With r2SCAN, we obtain for Mg6Ga10Al [P-31m] a minimum Ga–Ga interatomic distance of 2.77 Å, a shortest Mg–Ga bond length of 2.79 Å and a shortest Ga–Al bond length of 2.89 Å. With r2SCAN+rVV10, we obtain for 119Sn Mössbauer spectroscopy of Br16Pb5Sn3 [Cm] a mean isomer shift δ with respect to CaSnO3 or SnO2 of 4.25 mm/s. Calculations on FeMo5Rh6 [Immm] with r2SCAN yield a V/N of 14.3 Å³/atom. With r2SCAN, we obtain for Ca2Pt3Y2 [R-3m] a ρ × λ (worst axis) of 21.8 ×10⁻¹⁶ Ω m². Calculations on CuSb2Tm [P4/nmm] with r2SCAN yield a Tm 5d PDOS at EF (states/eV/Tm atom) of 0.24, a Cu 3d PDOS at EF (states/eV/Cu atom) of 0.094, a Sb 5s PDOS at EF (states/eV/Sb atom) of 0.029 and a Sb 5p PDOS at EF (states/eV/Sb atom) of 0.36. With r2SCAN, we obtain for CoY8Zn2 [C2/m] an avg. spin mag. moment per Co (own + induced) of 1.5 μB. Calculations on GaGeS [R-3m] with r2SCAN+rVV10 yield a number of 4s electrons per gallium atom in filled states of 1.1, a DOS-weighted average of E − E_VBM over occupied Ga 4s states of -7.83 eV, a number of 4p electrons per gallium atom in filled states of 1.7, a number of 4s electrons per germanium atom in filled states of 1.2, a DOS-weighted average of E − E_VBM over occupied Ge 4s states of -9.34 eV and a number of 4p electrons per germanium atom in filled states of 2.8. With r2SCAN shifted to the HSE06 gap, we obtain for BaAgW2O8 [P-1] an index of refraction at 589 nm along a principal axis tilted 48° from b of 1.64, a n (λ = 589 nm, E at 34° to a) of 1.84 and a n at 589 nm along the indicatrix axis 35° from the crystallographic c axis of 2.07. Calculations on BCuHf [Cmcm] with r2SCAN yield a ρ × λ (worst axis) of 68.2 ×10⁻¹⁶ Ω m². With r2SCAN, we obtain for CrNTi [P4/nmm] an optical reflectivity R at 450 nm of 53 %, an optical reflectivity R at 550 nm of 51 %, an optical reflectivity R at 633 nm of 50 % and an optical reflectivity R at 650 nm of 49 %. Calculations on Al3Ge4Sr2 [Cmce] with r2SCAN yield a Sr 4d PDOS at EF (states/eV/Sr atom) of 0.20, an Al 3p PDOS at EF (states/eV/Al atom) of 0.087, a Ge 4s PDOS at EF (states/eV/Ge atom) of 0.035 and a Ge 4p PDOS at EF (states/eV/Ge atom) of 0.47. With r2SCAN, we obtain for La5Sc4Sn4 [I4/m] a ρ × λ (worst axis) of 102 ×10⁻¹⁶ Ω m² and a transport spin polarization of 48 %. With r2SCAN, we obtain for Ni4SiTb [Cmmm] a K0 of 170 GPa. With HSE06, we obtain for Ag3Br2F6Ni [C2/m] a computed minimum direct band gap of 0.88 eV. With r2SCAN, we obtain for LiRu3Ta2 [P4/mmm] an average partial charge on lithium by Bader partitioning of 0.83 e, an average partial charge on tantalum by Bader partitioning of 1.31 e and an average partial charge on ruthenium by Bader partitioning of -1.15 e. Calculations on IrPd2Sc4Zn [R-3m] with r2SCAN yield an intraband plasma frequency of 4.57 eV, a root-mean-square Fermi velocity of 5.10 ×10⁵ m/s, a ρλ of 12.8 ×10⁻¹⁶ Ω m², a ħω_p,min of 4.51 eV, a largest principal plasma frequency of 4.68 eV and a ρλ along the most favorable axis of 12.5 ×10⁻¹⁶ Ω m². Calculations on Ca2PtAlO6 [P21/c] with r2SCAN yield an enthalpy of formation of -2.36 eV per atom. With r2SCAN+U+rVV10, we obtain for CsPb2CrBr8 [P-1] a distance to the convex hull of 22 meV atom⁻¹, a D_calc of 5.20 g/cc and a ΔEf with SOC of -1.158 eV per atom. Calculations on N4OsSr2 [P2_1/m] with r2SCAN shifted to the HSE06 gap yield a refractive index along the b axis at 589 nm of 2.46, a principal refractive index at 589 nm (axis nearly normal to the ab plane) of 2.53 and a n (λ = 589 nm, E at 9° to a) of 2.57. Calculations on As4Hf2Ni3PdTi [Pm] with r2SCAN yield a Hf 5d PDOS at EF (states/eV/Hf atom) of 0.15, a Ti 3d PDOS at EF (states/eV/Ti atom) of 0.36, a Ni 3d PDOS at EF (states/eV/Ni atom) of 0.14, a Pd 4d PDOS at EF (states/eV/Pd atom) of 0.052, an As 4s PDOS at EF (states/eV/As atom) of 0.004 and an As 4p PDOS at EF (states/eV/As atom) of 0.059. Calculations on C16H20FeN14S2 [P-1] with r2SCAN+rVV10 yield a ∂Eg/∂p of -6.8 meV/GPa, a computed dE_g/d ln V of 0.12 eV, a computed aV (lowest direct gap) of 0.09 eV and a modulus of hydrostatic compression of 17.6 GPa. Calculations on GaLaSi [P3m1] with r2SCAN yield a Vzz at the La nucleus of 5.16 ×10²¹ V/m², an EFG asymmetry parameter η at the La site of 0.00, a La quadrupolar coupling constant CQ (absolute value) of 25.7 MHz, a highest-frequency La NQR line of 5.51 MHz, a Vzz at the Ga nucleus of -2.01 ×10²¹ V/m² and an EFG asymmetry parameter η at the Ga site of 0.00. With r2SCAN, we obtain for CeNaO5V [C2/c] a Vzz at the Na nucleus of -1.43 ×10²¹ V/m², an EFG asymmetry parameter η at the Na site of 0.92, a Na quadrupolar coupling constant CQ (absolute value) of 3.59 MHz, a highest-frequency Na NQR line of 2.04 MHz, a Vzz at the Ce nucleus of -15.2 ×10²¹ V/m² and an EFG asymmetry parameter η at the Ce site of 0.47. With r2SCAN+U, we obtain for K3Ag2CrF9 [P-3m1] an average partial charge on potassium by Bader partitioning of 0.91 e, an average partial charge on silver by Bader partitioning of 1.04 e, an average partial charge on chromium by Bader partitioning of 2.03 e and an average partial charge on fluorine by Bader partitioning of -0.76 e. Calculations on Ge2HgNiO6 [C2/c] with r2SCAN+U yield a distance to the convex hull of 30 meV atom⁻¹, a D_calc of 6.79 g/cc and a ΔEf with SOC of -1.480 eV per atom. Calculations on La2NRu2Sn2 [C2/m] with r2SCAN (remark: metallic, and in good metals electrons carry most of the heat) yield a K/G of 2.21, a longitudinal sound velocity vL of 4.27 km/s, a transverse sound velocity of 2.27 km/s, a vm of 2.54 km/s, a TD of 270 K and a glass limit of κ_lat of 0.63 W/m-K. With r2SCAN+rVV10, we obtain for NiPd2Sr8 [C2/m] an enthalpy of formation of -0.15 eV per atom. With r2SCAN, we obtain for La3Y2Sc [Cmmm] a Vzz at the Y nucleus of 1.77 ×10²¹ V/m², an EFG asymmetry parameter η at the Y site of 0.20, a Vzz at the Sc nucleus of 0.92 ×10²¹ V/m², an EFG asymmetry parameter η at the Sc site of 0.21, a Sc quadrupolar coupling constant CQ (absolute value) of 4.89 MHz and a highest-frequency Sc NQR line of 1.04 MHz. Calculations on Ag6Ba2Ca [P6/mmm] with r2SCAN yield an average Bader volume per Ba atom of 27.6 Å3, an average Bader volume per Ca atom of 16.8 Å3 and an average Bader volume per Ag atom of 29.6 Å3. With r2SCAN+rVV10, we obtain for Cl9Cs3Na2Np [P-3m1] a shortest Na–Cl bond length of 2.60 Å, a shortest Np–Cl bond length of 2.60 Å and a shortest Cs–Cl bond length of 3.45 Å. Calculations on Cu3Ag [P21/m] with r2SCAN yield a number of 3d electrons per copper atom in filled states of 9.8, an occupied Cu 3d band centre relative to EF of -2.85 eV, a number of 4d electrons per silver atom in filled states of 9.8 and an occupied Ag 4d band centre relative to EF of -5.11 eV. With r2SCAN+U, we obtain for FeIrO8Sr4 [Cmmm] a ρ × λ (worst axis) of 81.1 ×10⁻¹⁶ Ω m² and a transport spin polarization of -100 %.